SrTaH7 (space group P21/m), at 9 GPa
functional: HSE
cell volume per atom: 8.6 Å³ per atom

ScPd2Co (space group P4/mmm)
functional: MACE-MPA-0 (machine-learned potential)
cell volume per atom: 15.3 Å³ per atom